DFT results

Crystal	Symmetry	System	Functional	Result
HfPd6Zn	P4/mmm	+1.5% biaxial strain in the (001) plane, other dimensions held	r2SCAN meta-GGA	lowest zone-centre optic mode frequency (negative when imaginary) 92.43 cm⁻¹
CsHSe	Ama2	-	MGGAC	electron effective mass m* 0.56 m_0
Y2PdTe (yttrium palladium telluride)	R3m	-	HSE06 hybrid DFT	formation energy -1.25 eV per atom
Ba4Tl3InP4 (barium thallium indium phosphide)	Cm	-	optPBE-vdW	volume per atom 33.1 Å³/atom